DFT results

[PBEsol on HSE06 geometries] theta-aluminium oxide, V_O-V_Al associate, charge +2, spin 3/2, on the Al site with 4 O at a mean 1.77 Å and the O site with 3 Al at a mean 1.83 Å, about Cs symmetry, nucleus: Al with 4 O at 1.75 to 1.80 Å, 3.39 Å from the atom with the most spin, mean of 2 alike (remark: the ground state is unsure): aluminum-27 nuclear quadrupole coupling eQV_zz/h = -7.99 MHz, N↑ − N↓ in the atom's Voronoi cell = -0.001 electrons
[HSE06] wurtzite aluminum nitride (P63mc, hexagonal), V_N center, charge 0, spin 1/2, about Cs symmetry, nucleus: Al with 4 N at 1.88 to 1.89 Å, 3.05 Å from the atom with the most spin: aluminum-27 nuclear quadrupole coupling eQV_zz/h = 1.61 MHz, asymmetry of the EFG tensor = 0.51, N↑ − N↓ in the atom's Voronoi cell = 0.009 electrons, l = 0 projected spin population in the atom's PAW sphere = 0.002 electrons, atomic p spin population ρ_p (PAW sphere) = 0.003 electrons, d-orbital spin population in the atom's PAW sphere = 0.001 electrons